[LDA] V2O [P-3m1]: near-Fermi-level density of states (DOS, window half-width ≈ 0.2 eV) = 0.661 states/eV per atom, mean Fermi velocity ⟨v_F⟩ = 2.570 10⁵ m/s
[evGW0@r2SCAN] Ag2CdGeTe2Se2 [C2, #5], -1.5% isotropic strain within the (100) plane: calculated E_g^dir = 0.615 eV
[HSE06] Sc5GaN6 [Pmmm, #47]: ΔH_f = -1.7 eV atom⁻¹
[PBEsol] NiPt3Au4 [R-3m, #166]: near-Fermi-level density of states (DOS, window half-width ≈ 0.4 eV) = 0.933 states/eV per atom, spin polarization around the Fermi energy = -20.60 %, highest Gamma-point phonon wavenumber of the calculated cell = 195.9 cm^-1, highest spin magnetic moment among all atomic sites = 0.448 Bohr magnetons, mixing enthalpy with respect to R-3m PtAu and R-3m NiAu = -7.849 meV per atom
[optB86b-vdW] Ba2SrLa3Ca6 [I4mm, #107] (remark: doubtful: it includes the strain energy of another functional's geometry): ΔH_f = 0.1 eV atom⁻¹
[HSE06] Sc3Ni2Zn [P4/mmm, #123], +2.4% isotropic strain within the (100) plane: calculated energy gap = 0.0 eV
[SevenNet-0 (machine-learned potential)] Mg4Cu3AgAl4 [P2/m, #10]: G_VRH = 24.45 GPa, isotropic Young's modulus in the Voigt–Reuss–Hill (VRH) scheme = 66.24 GPa, highest Gamma-point phonon wavenumber of the calculated cell = 398.8 cm^-1, mixing enthalpy with respect to Imma MgCuAl and Imma MgAgAl = 0.724 meV per atom, Poisson's ratio (Hill) = 0.355, polycrystalline longitudinal sound velocity = 5.087 km/s
[MS2] Rh2MnAl [P4/mmm, #123] (remark: doubtful: it includes the strain energy of another functional's geometry): ΔH_f = -0.7 eV atom⁻¹